First-principles data

Formula & Space group & System & Method & Remark & E$_{vac}$ − E$_F$ [eV] \\
\hline
Se3 Te3 Ti2 W1 & - & sheet & HSEsol & doubtful: this k-mesh is coarse for a metal & 4.97 \\
B2CTe & R3m & sheet, 1 layer & rVV10 & doubtful & 4.07 \\
YAl2Si2 & P-3m1 & (11-20) surface, 6.3 Å film & r2SCAN+SOC & - & 4.04 \\
S3 Se1 W1 Zr1 & - & sheet & GGA-PBEsol & doubtful & 5.80 \\